Calculated properties

Q: What does r²SCAN give for an O atom (bonded to 1 In and 3 Ga; to 2 Ga without the defect; 2.67 Å from the defect) at interstitial H (charge -1; as H on metal; nearest metals Ga at 1.6 Å, Ga at 2.7 Å, Ga at 2.9 Å, Zn at 3.2 Å and Zn at 3.4 Å) in amorphous In-Ga-Zn-O (In:Ga:Zn = 1:2:1) (remark: not checked against measurements; a learned potential made the glass; usually not the lowest form at this charge; without the cell's charged background, about 0.2 eV higher per unit of positive charge; with the core hole its sign may differ)?
A: The initial-state O 1s core-level shift (CLS) from the mean O binding energy in the defect-free film is 0.12 eV and the initial-state oxygen 1s core-electron binding energy minus that of the same atom without the defect is -0.10 eV.

Task: estimate the r²SCAN result for an O atom (bonded to 2 Ga and 1 Zn; 2.96 Å from the defect) at an O vacancy with one H 2.4 Å away (charge -1; as H on metal; the missing O was bonded to 1 Ga and 2 Zn; the metals nearest to the vacant site are Ga at 1.4 Å, Zn at 1.6 Å, Zn at 1.7 Å, Ga at 3.3 Å and Ga at 3.4 Å) in amorphous Ga-Zn-O with Ga:Zn = 1:1 (remark: such values missed their lab check; a learned potential made the glass; metals trap two of the electrons).
Answer: electric quadrupole coupling constant C_Q of the O-17 nucleus 5.53 MHz and η (EFG) 0.52

Q: What does RPBE at r2SCAN's lattice give for the complex formed by N substituting for O and Sc substituting for Zr (NO–ScZr) in monoclinic ZrO2 (charge +1, at a 3-fold site of O, C1 symmetry, local vibrational mode: the only one, mainly a stretch of O-N) (remark: its lab check passed, but had no case like this)?
A: The harmonic vibrational frequency is 969 1/cm.

Q: What does r²SCAN give for the complex formed by Si substituting for Y and Zr substituting for Y (SiY–ZrY) in C-type Y2O3 (charge -1, C1 symmetry, further mode above the host's phonon bands: the only one, largest on an O with 1 Zr, 2 Y and 1 O as neighbours)?
A: The harmonic vibrational frequency is 727 1/cm.

Task: estimate the r2SCAN-D4//ωB97X-D3(BJ) result for the gas-phase dissociative ionization e⁻ + Cu(hfac)2 → Cu(hfac) + hfac⁺ (rearranged) + 2 e⁻ (hfac: hexafluoroacetylacetonato) (remark: not checked against measurements).
Answer: thermodynamic energy threshold E_thr at 0 K 13.71 eV

Q: What does PW6B95-D3(BJ)//ωB97X-D3(BJ) give for the vapor-phase oxidative addition (OA) step PtCl2(CO)2 + PH3 → PtH(PH2)Cl2(CO)2 (remark: the same calculation in ωB97M-V missed its lab check on activation energies)?
A: The activation enthalpy at 298 K relative to the separated reactants on the singlet surface is 139.6 kJ mol⁻¹.

Q: What does r²SCAN give for Sn solute at the Σ5(001) twist GB in bcc Mo (substituted for Mo, areal solute concentration 1.01 atoms/nm²)?
A: The minimum Sn–Mo separation is 2.76 Å, the Bader charge of the Sn solute is -0.18 e and the expansion normal to the boundary relative to the clean boundary is 0.05 Å.

Q: What does optB88-vdW//rev-vdW-DF2 give for the reaction Ti(N(CH3)2)4* → Ti(N(CH3)2)3* + N(CH3)2* on Si-terminated C54-TiSi2(111) precovered with 8.8 Si per nm² (1.82 nm² cell) (remark: the same calculation in rev-vdW-DF2 missed its lab check on clean surfaces' barriers; the barrier may be far too high, as the path may not begin at the reactant's lowest pose; the search may have missed a lower arrangement of the layer; the clean surface was searched harder than the layer; it binds differently on the clean surface; the clean surface's cell may differ in width)?
A: The change in apparent activation energy relative to the clean surface, both measured from the gas phase is 0.29 eV.

Q: What does HSE give for Ag substituting for As (AgAs) in α-As2Se3 (4e position, CN = 3 (Se), average neighbour distance 2.42 Å)?
A: The shortest Ag–Se bond length, q = +2 is 2.60 Å, the Ag displacement from the ideal lattice site, charge state +2 is 2.07 Å, the shortest Ag–Se bond length, q = 0 is 2.61 Å, the Ag displacement from the ideal lattice site, charge state 0 is 1.12 Å, the shortest Ag–Se bond length, q = -2 is 2.57 Å and the Ag displacement from the ideal lattice site, charge state -2 is 0.17 Å.

Q: What does optB86b-vdW on r2SCAN geometries give for Nb impurity in HfC [Fm-3m, no. 225] (Δμ_i ≤ 0 and vacancy E_f ≥ 0 as the only bounds on the rich limits, no limits from other compounds) (remark: not checked against measurements)?
A: The activation energy for interstitial diffusion at equilibrium under Hf-rich conditions, referenced to the most stable site is 11.21 eV and the activation energy for interstitial diffusion at equilibrium under C-rich conditions, referenced to the most stable site is 12.63 eV.

Task: estimate the r2SCAN+rVV10 result for one nickel atom adsorbed on a 1T-phase ZrS2 monolayer (remark: this method missed its lab check on barriers).
Answer: lowest hopping diffusion barrier 1.064 eV

Task: estimate the rev-vdW-DF2 result for the splitting of adsorbed CH3C(CH2)(CH3)N into adsorbed CH3C(CH2)CH3 and one nitrogen adatom on Si-terminated Mo3Si(110) with silicon predeposited at an areal density of 14.8 atoms/nm² (slab area 1.35 × 10⁻¹⁴ cm² per cell) (remark: this method missed its lab check on clean surfaces' barriers; the surface itself rearranges; the layer rearranges into a higher form than its reference, and a lower one may exist; an adsorbed state may be short-lived; the layer rearranges into a lower form than its reference; the layer has a lower arrangement that the search missed; the barrier may be too low, as DFT didn't follow the whole path).
Answer: transition-state energy relative to the separately adsorbed products 1.29 eV

Task: estimate the r2SCAN+rVV10 result for the reaction Ge-Se + HF → Ge-F + H-Se of one molecule with one Ge-Se bond in amorphous GeSe2 (at one 2.38 Å bond picked as typical, with the attacked Ge bonded to 4 Se, and the leaving Se to 2 Ge at an angle of 80° to the bond) (remark: this method missed its lab check on reaction energies; a learned potential made the glass).
Answer: energy of the product minus that of the free molecule plus the empty glass 0.30 eV

Task: estimate the HSE06 on r2SCAN+rVV10 geometries result for α-In2Se3-type monolayer In2Se2Te (Se-In-Se-In-Te, bottom to top) (top-tetrahedral reversed form strained to the lattice of the bottom-tetrahedral polar form) (remark: not checked against measurements).
Answer: valence band edge relative to the vacuum level above the top surface (at 0.33 of the distance from Γ to M) -5.505 eV and CBM at Γ vs. vacuum (top surface) -3.390 eV

Task: estimate the r2SCAN+rVV10 result for an N atom (in H8NSi3; bonded to 3 Si, and to Zn of the surface) of reacted trisilylamine (split into H8NSi3 (on O and Zn) and H (on Zn)) on hydroxylated wz-ZnO(0001) (5.6 μ-OH nm⁻²) (coverage = 0.92/nm2) (remark: the slab has an unscreened polarization field; other products may be lower).
Answer: minimum bond distance r_min(N–Si) 1.76 Å, longest N-Si bond distance 1.82 Å, N–Zn bond length to the surface 2.15 Å and vertical distance above the highest heavy atom of the adsorbate-free surface 0.9 Å

Q: What does PBEsol on HSE06 geometries give for the complex formed by Ge substituting for Al and Mg substituting for Al (GeAl–MgAl) in α-Al2O3 [R-3c, no. 167] (charge -1, spin 1/2, about C3 symmetry, nucleus: Al with 6 O at 1.85 to 2.00 Å, 3.53 Å from the atom with the most spin, mean of 3 alike) (remark: this charge is never the stable one; the isotropic part lacks core polarization)?
A: The isotropic component of the aluminum-27 hyperfine interaction is 5.34 MHz and the ²⁷Al anisotropic hyperfine constant b (A∥ = a + 2b) is 0.70 MHz.

Q: What does transition-state theory on rev-vdW-DF2//r2SCAN+rVV10 give for the reaction Ge-H* + InMe3 → Ge-InMe2* + CH4 (ligand exchange on a hydrogen-ended surface) on Ge(111) saturated with one H on every outermost Ge atom (slab model with a 1.25 nm² lateral cell) (remark: not checked against measurements)?
A: The log10 r (r in s⁻¹ per free site), from the gas phase at 1 Torr and 100 °C is -6.8, the log10 r (r in s⁻¹ per free site), from the gas phase at 1 Torr and 200 °C is -5.3, the log10 r (r in s⁻¹ per free site), from the gas phase at 1 Torr and 300 °C is -4.4, the log10 r (r in s⁻¹ per free site), from the gas phase at 1 Torr and 400 °C is -3.7, the log10 k (s⁻¹) for barrier crossing from the adsorbed state, 100 °C is 0.7 and the log10 k (s⁻¹) for barrier crossing from the adsorbed state, 200 °C is 3.1.

Task: estimate the ωB97M-V/SMD//B3LYP-D4 result for the first intermediate in the aqueous cleavage of the Ge-Si bond of Ge(SiH3)(OH)2-SiH3 (a cluster model of SiGe) by OH⁻ (4 further explicit waters, etchant at 1 mol/L, associative path; at this point: adduct).
Answer: Wiberg bond index of the Ge–Si bond to the leaving group 0.93, charge of the central Ge in Knizia's intrinsic atomic orbital scheme 0.87 e and leaving-silicon IAO charge 0.39 e

Q: What does LAK on r2SCAN geometries give for an O atom (bonded to 3 Ga; 3.39 Å from the defect) at an O vacancy (charge +2; the missing O was bonded to 4 Ga; nearest metals Ga at 2.1 Å, Ga at 2.1 Å, Ga at 2.3 Å, Ga at 2.4 Å and Ga at 3.1 Å) in Ga2O3 in the amorphous state (remark: such values missed their lab check; a learned potential made the glass)?
A: The electric quadrupole coupling constant C_Q of the O-17 nucleus is 4.62 MHz.

Task: estimate the GGA-PBEsol result for the band of the O-H stretch of OH bonded to Ga (one mode per cell) at the reacting site before the step O-GaMe2* + H2O → O-GaMe(OH)* + CH4 (earlier: GaMe3 binds at O-H and loses Me as CH4) on a-InGaZnO4 (6.9 OH/nm²) (computational cell 1.2 nm² in area) (remark: one small patch, and a learned potential made the glass).
Answer: average bond length for the stretching mode 0.971 Å

Q: What does ωB97M-V/SMD//B3LYP-D4 give for the reaction of Sn(OH)F2–OSn(OH)3 (model compound for SnO2) with HF and the H3O⁺ ion that cleaves the Sn–O linkage in water (pathway with the new ligand coordinating to the metal first, 3 additional explicit waters, preformed etchant complex at 1 mol/L) (remark: this method missed its lab check; includes the metal's uptake of water; the metal may hold too few waters; forms with a further bridge, which can be much lower, were left out)?
A: The complexation free energy at 25 °C (reactant complex minus separated reactants) is -157.9 kJ mol⁻¹, the Gibbs free energy of the intermediate (bond intact, new non-water ligand on the metal) relative to the separated reactants at 25 °C is -187.8 kJ mol⁻¹, the Gibbs free energy change ΔG on going from the separated reactants to the second TS (Sn–O scission) at 25 °C is -121.3 kJ mol⁻¹ and the Gibbs free energy of the product complex relative to the separated reactants at 25 °C is -174.3 kJ mol⁻¹.

Q: What does RPBE give for diffusion of the interstitial C along the (101) twin boundary in MnP-type NiSi (remark: not checked against measurements; some host atoms leave their sites in the lowest form)?
A: The migration barrier E_m, [010] direction is 1.03 eV, the migration barrier E_m, [-101] direction is 1.23 eV, the excess migration barrier over bulk for the easiest direction is 0.13 eV and the migration barrier in the easiest direction minus the bulk's, plus the segregation energy is -1.12 eV.

Q: What does DD-PBE0 on HSE06 geometries give for F on O's site next to a vacancy of O in ZrSiO4 [I41/amd] (charge -2, spin 1/2, about Cs symmetry, nucleus: Zr with 6 O at 2.11 to 2.33 Å and 1 F at 2.26 Å, 3.38 Å from the atom with the most spin) (remark: not checked against measurements)?
A: The ⁹¹Zr quadrupole coupling constant C_Q is -27.4 MHz.

Q: What does PBEsol on r2SCAN geometries give for the recoil ejection of O from the surface of bare TiN(100) modified by 2:1 O-for-N replacement (5.6/nm²) (O atom 2.09 Å below the topmost atom, with 4 O-Ti bonds to the surface, recoil along the outward surface normal, 0.71 nm² cell, 0 K) (remark: not checked against measurements)?
A: The single-point removal energy of neutral O with no geometry optimization is 9.04 eV.

Q: What does r²SCAN give for an O atom (bonded to 1 In and 2 Ga; 3.57 Å from the defect) at an O vacancy (charge +2; the missing O was bonded to 3 Ga; nearest metals Ga at 2.1 Å, Ga at 2.4 Å, Ga at 2.5 Å, In at 3.2 Å and Ga at 3.3 Å) in amorphous In-Ga oxide (In:Ga = 1:2) (remark: such values missed their lab check; a learned potential made the glass)?
A: The electric quadrupole coupling constant C_Q of the O-17 nucleus is 6.03 MHz and the η (EFG) is 0.25.

Task: estimate the HSE06 on r2SCAN geometries result for an O atom (bonded to 4 Zn; 3.34 Å from the defect) at an O vacancy holding one H (charge +1; as H on metal; the missing O was bonded to 4 Zn; nearest metals Zn at 1.7 Å, Zn at 2.0 Å, Zn at 2.2 Å, Zn at 2.7 Å and Zn at 3.2 Å) in amorphous Ga-Zn oxide (Ga:Zn = 1:2) (remark: such values missed their lab check; a learned potential made the glass).
Answer: electric quadrupole coupling constant C_Q of the O-17 nucleus -2.77 MHz

Q: What does GGA-PBEsol give for the band of the Hf-O stretch of O bonded to C and Hf (one mode per cell) at the reacting site after the step Si-H* + Hf(MeCp)2Me(OMe) → Si-Hf(MeCp)2(OMe)* + CH4 on Si(100)-(2×1)-H phase with all dimers doubly occupied as H–Si–Si–H (computational cell 1.2 nm² in area) (remark: not checked against measurements; the product may have lower forms; rough, from few k-points)?
A: The I_IR per cell (in-plane, x + y) is 54 km/mol.

Task: estimate the HSE06 ΔSCF on r2SCAN+rVV10 geometries result for a Cl atom (in Cl3Ti; bonded to Ti) of reacted TiCl4 (split into Cl3Ti (on Ge and Si) and Cl (on Si)) on bare Si0.5Ge0.5(100), with buckled dimers (p(2×2)) (coverage 0.82 per nm²) (remark: its lab check passed, but had no case like this; one random arrangement of the alloy; other products may be lower; less sure, as electrons probably drifted into a level that the hole pulls down).
Answer: Cl 2p3/2 binding energy (referenced to the vacuum level of the adsorbate-free surface, calibrated to one measured line) 203.57 eV

Task: estimate the ωB97M-V/C-PCM//B3LYP-D4 result for Ga-As bond oxidation in an aqueous medium with Br2 as the oxidizing agent (GaAs represented by a GaCl2(H2O)-AsH2 cluster) (extra explicit H2O: 3, etchant: 1 mol/L, reaction type: multistep oxidation) (remark: this method missed its lab check; includes the metal's uptake of water; the metal may hold too few waters).
Answer: Gibbs energy of the intermediate relative to the separated reactants (with the bond whole and no new group other than water on the metal after the oxidant has split, 25 °C) -155.8 kJ/mol

Task: estimate the r2SCAN on r2SCAN+rVV10 geometries result for an O atom (bonded to C, and to Hf of the surface; one of 3 alike) of intact adsorbed dicobalt hexacarbonyl tert-butylacetylene on hydroxylated monoclinic HfO2(-111), with 2.3 terminal OH and 2.3 bridging OH per nm² (coverage 0.76 per nm²) (remark: less sure, as electrons probably drifted into a level that the hole pulls down).
Answer: Q_Bader of O (final state, incl. core-hole charge) -0.73 e and change in adsorbate Bader electron population from the ground state to the core-hole state (overestimates electron transfer) 0.09

Task: estimate the r2SCAN+rVV10 result for the reaction HF(g) → HF(surface, split or whole) on restructured low-cristobalite SiO2(101) carrying NH2, after uptake of 3.7 HF nm⁻² (periodic surface cell, 1.63 nm² in area) (remark: not checked against measurements; the surface is metastable, as it has a lower form).
Answer: coverage-averaged reaction energy, 0 → this coverage -1.23 eV and mean differential reaction energy over the coverage step from 2.5 per nm² to this coverage -1.12 eV

Task: estimate the r²SCAN result for an O atom (bonded to 1 In and 2 Ga; 2.80 Å from the defect) at an O vacancy holding one H (charge +1; as H on metal; the missing O was bonded to 1 In and 2 Ga; nearest metals Ga at 1.7 Å, In at 2.1 Å, Ga at 2.3 Å, Ga at 3.2 Å and Ga at 3.4 Å) in amorphous In-Ga oxide (In:Ga = 1:5) (remark: such values missed their lab check; a learned potential made the glass).
Answer: electric quadrupole coupling constant C_Q of the O-17 nucleus 5.26 MHz and η (EFG) 0.37